Computed values

| crystal | case | method | remark | interaction energy (1.4 Å apart) [eV] | interaction energy (1.5 Å apart) [eV] | interaction energy (1.6 Å apart) [eV] | interaction energy (1.8 Å apart) [eV] | interaction energy (2 Å apart) [eV] | interaction energy (2.2 Å apart) [eV] |
|---|---|---|---|---|---|---|---|---|---|
| an isolated pair of neutral Sb and I atoms | lowest electronic state found, relative to the separate atoms | scalar-relativistic Hartree-Fock | not checked against measurements | 66.99 | 46.59 | 32.24 | 14.71 | 5.869 | 1.591 |